{"formula": "Rb2NiMnCl6", "sg": "P4/mmm", "case": "element: Ni", "xc": "PBEsol+U+V", "mean U by linear response [eV]": 6.74, "mean V to the ligands by linear response [eV]": 0.36, "d share of the valence-band top by PBEsol+U+V [%]": 3}